formula; symmetry; system; functional; remark; result
TaWMo₂Se₈; #25; -; PBE+D3(BJ); doubtful; electronic density of states near the Fermi level (within about 0.4 eV) 0.272 states/eV per atom
TiIrSi; #62; +3.6% strain applied along the [010] axis; GGA-PBE; -; electronic density of states near the Fermi level (within about 0.4 eV) 0.657 states/eV per atom
K₃BiNb₂O₉; #99; (001) in-plane biaxial strain of +3.6%; rSCAN; -; electronic density of states near the Fermi level (within about 0.4 eV) 0.184 states/eV per atom
NbW₃S₈; #187; +2% [0001] uniaxial strain, lateral dimensions fixed; GGA-PBEsol; -; electronic density of states near the Fermi level (within about 0.4 eV) 0.188 states/eV per atom
Li9Sn4; P63/mmc; +1.6% biaxial strain in the (0001) plane; PBE+D3; -; electronic density of states near the Fermi level (within about 0.4 eV) 0.238 states/eV per atom
HfTi6N7; C2/m; -2.4% uniaxial strain along [001], other dimensions held; revPBE; -; electronic density of states near the Fermi level (within about 0.4 eV) 0.392 states/eV per atom
V₂WMoS₈; #25; (010) in-plane biaxial strain of +1.5%; PBE+D3(BJ); doubtful; electronic density of states near the Fermi level (within about 0.4 eV) 0.457 states/eV per atom
LiTiWO5; Amm2; +0.75% uniaxial strain along [001]; GGA-PBEsol; doubtful; electronic density of states near the Fermi level (within about 0.4 eV) 0.297 states/eV per atom
Sc₅PtSb₃; #193; (0001) in-plane biaxial strain of +1.5%; GGA-PBE; -; "electronic density of states near the Fermi level (within about 0.4 eV) 0.931 states/eV per atom; strain-induced change in total energy 5.208 meV per atom; ⟨σ∥⟩ (tension positive) 2.490 GPa"
Al3B3N4P2; P3m1; -; PBE+D3(BJ); -; electronic density of states near the Fermi level (within about 0.4 eV) 0.141 states/eV per atom
Ge₅C₇; #156; under 1 GPa pressure; GFN1-xTB (tight binding); -; electronic density of states near the Fermi level (within about 0.4 eV) 0.180 states/eV per atom
Ge₂SbInTe₅; #156; ordered, space group P3m1, 40% unlike pairs; r2SCAN+rVV10; -; "electronic density of states near the Fermi level (within about 0.4 eV) 0.228 states/eV per atom; energy relative to the P3m1 ordering with 20% unlike pairs 2.500 meV per atom"